Simulation summary

## Sr2Pt3Zn (P6_3/mmc)
DFT-r2SCAN results
calculated band gap with spin-orbit coupling: 0.00 eV

## La5Ir2Cu (I4/mcm)
DFT-r2SCAN results
site moments (Cu): 0.05 μB

## Na2AlSi3O8(OH) (P-1)
DFT-r2SCAN results
energy of formation: -2.7 eV/atom

## Ca3Mg4Si4 (Immm)
DFT-r2SCAN results
nearest neighbours (Si–Si): 2.48 Å
nearest neighbours (Mg–Si): 2.71 Å
nearest neighbours (Ca–Si): 3.08 Å